{"compound": "InSbS3", "space_group": "P3m1", "system": "in the unit cell of InSbSe3", "method": "r2SCAN+D3(BJ)", "conduction-band effective mass [mₑ]": 0.31}
{"compound": "GaBN2", "space_group": "P3m1", "system": "biaxially strained by -2% in the (0001) plane", "method": "MVS", "conduction-band effective mass [mₑ]": 0.39}
{"compound": "Cs2SnClBr5", "space_group": "I4mm", "method": "DFT (r2SCAN)", "conduction-band effective mass [mₑ]": 0.44}
{"compound": "cadmium diarsenate (Cd2As2O7)", "space_group": "P-1", "method": "DFT (PBEsol)", "conduction-band effective mass [mₑ]": 0.27}